Calculated properties

Calculations on P on Si's site next to P on Si's site in HfSiO4 [I41/amd] with HSE06 hybrid DFT (remark: some electrons of P_Si–P_Si(-6) may be the host's own; P_Si–P_Si(-6) may not be converged; the host may rearrange around P_Si–P_Si(-6); some electrons of P_Si(-3) may be the host's own) yield a binding energy (> 0 is attractive) for (P_Si-P_Si)⁻⁶ from P_Si⁻³ + P_Si⁻³ of -0.91 eV.
With r2SCAN with HSE06 band edges, we obtain for an O monovacancy (VO) in rhombohedral CaGe(BO3)2 [R-3] a zero-phonon line energy E_ZPL for capture of a hole by the defect with charge 0 of 3.45 eV, a relaxation energy for hole capture in charge state 0 of 2.33 eV, a mean phonon energy ħω for hole capture at q = 0 of 59 meV, a lower-bound estimate of the Huang–Rhys parameter S for hole trapping in charge state 0 of 39.3, a classical hole capture barrier from the configuration coordinate diagram (initial charge 0) of 0.13 eV and an emission peak energy for radiative hole capture in charge state 0 of 1.12 eV.
With r2SCAN with HSE06 band edges, we obtain for Ni substituting for Si (NiSi) in 24R-silicon carbide (site 3a at 0 0 0.71, in the growth that favours it most) a formation energy with the Fermi level at midgap of 4.26 eV.
Calculations on a self-trapped electron in K4Ru2OCl10 [I4/mmm] with r2SCAN+rVV10 yield a self-trapping energy EST of 0.37 eV, a depth of the level below the bottom of the conduction band of 0.79 eV and a lattice distortion energy of 0.42 eV.